First-principles data

Within a collision-limit estimate on r2SCAN-D4//PBE0-D3(BJ), the gas-phase reaction [Ca(OMe)2]2 → 2 Ca(OMe)2 (remark: not checked against measurements) is found to have an upper bound on log10(k∞/s⁻¹) at 200 °C of -7.9, an upper bound on log10(k∞/s⁻¹) at 300 °C of -3.5 and an upper bound on log10(k∞/s⁻¹) at 400 °C of -0.3.

Within transition-state theory on rev-vdW-DF2//r2SCAN+rVV10, the reaction O-H* + Ru(tmm)(CO)3 → O-Ru(CO)3(tmm·H)* (Ru(tmm)(CO)3 = tricarbonyl(trimethylenemethane)ruthenium) at a full inhibitor layer of bis(dimethylamino)dimethylsilane (bound by SiMe2(NMe2)2 + H* → SiC4H12N* + C2H7N; 1.7 per nm²), less one molecule per cell, on amorphous HfO2 with 6.7 OH per nm² (1.19 nm² cell, gas at 10 Pa) (remark: not checked against measurements; one patch of a glass that a learned potential made; the product can fall back, so it assumes a further step that takes 1 s; with estimated vibrations) is found to have a log10 of the net rate per site in s⁻¹ at 150 °C, ignoring competing reactions of -12.8, a log10 of the net rate per site in s⁻¹ at 250 °C, ignoring competing reactions of -13.1 and a log10 of the net rate per site in s⁻¹ at 350 °C, ignoring competing reactions of -13.3.

In-doped wurtzite AlN with In on 8.33% of cation sites ((0001) film, -2% biaxial strain, one Al44In4N48 SQS, lowest-barrier unconstrained switching path found, 48 f.u.) was studied in r2SCAN+rVV10, where its average volume per cation in the transition-state structure equals 21.31 Å^3, its c/a at the transition state equals 1.692 and its calculated energy gap (at the transition state) equals 3.61 eV.

Within r2SCAN+rVV10, h-BN-like AlN with 8.33% B substitution on the cation sublattice, layers constrained to be planar (epitaxially strained to the (0001) plane of the wurtzite phase at -2% biaxial strain, single Al44B4N48 SQS) is found to have a volume per cation site of 18.67 Å^3, a c/a ratio of 1.596 and a mean biaxial stress (tension positive) of -38.9 GPa.

A Ga atom (bonded to 4 O; 2.78 Å from the defect) at an O vacancy holding two H (charge +2; as one H on metal and a hydroxyl; the missing O was bonded to 1 Ga and 2 Zn; nearest metals Ga at 1.8 Å, Zn at 2.5 Å, Zn at 2.8 Å, In at 3.1 Å and Ga at 3.7 Å) in low-density amorphous InGaZnO4 (4.75 g/cm³) was studied in HSE06 on r2SCAN geometries (remark: such values missed their lab check; a learned potential made the glass; the sign means little, as η is near 1), where its NQCC C_Q for Ga-71 equals -15.5 MHz.

V2GeC [P63/mmc] (r2SCAN-relaxed structure) was studied in PBEsol + Boltzmann transport with a constant mean free path (remark: the same calculation in r2SCAN missed its lab check; the mean Hall coefficient's sign depends on the scattering that is assumed), where its initial slope dρ_H/dB of the ordinary Hall resistivity for B ∥ a at 295 K (negative if electron-like) equals -2.40 ×10⁻¹⁰ m³/C, its RH (ordinary, B → 0, B ∥ c, T = 295 K, negative if electron-like) equals 0.427 ×10⁻¹⁰ m³/C and its directional mean of the ordinary Hall coefficient for ωcτ ≪ 1 at 295 K (RH < 0 for electrons) equals -1.46 ×10⁻¹⁰ m³/C.

an isolated neutral Be–Ne atom pair (spin treatment: unrestricted, state: lowest found) was studied in scalar-relativistic r2SCAN, where its twice the total spin projection (2S_z) at 0.6 Å equals 0.00, its twice the total spin projection (2S_z) at 0.7 Å equals 0.00, its twice the total spin projection (2S_z) at 0.8 Å equals 0.00, its twice the total spin projection (2S_z) at 0.9 Å equals 0.00, its twice the total spin projection (2S_z) at 1 Å equals 0.00 and its twice the total spin projection (2S_z) at 1.1 Å equals 0.00.

the reaction COH* → OH* + C* on Al/Rh-terminated RhAl(110) was studied in optB88-vdW//rev-vdW-DF2 (remark: not checked against measurements), where its reaction energy for separately adsorbed reactants and products equals 0.11 eV.